DFT results

Calculations on OH on an initially clean (100) surface of TaC (molecularly adsorbed at 0.78 per nm²) with r2SCAN+rVV10 yield a min. d(O–Ta), adsorbate O to surface Ta of 1.93 angstrom and a largest change in O–H bond distance upon adsorption of -0.014 angstrom.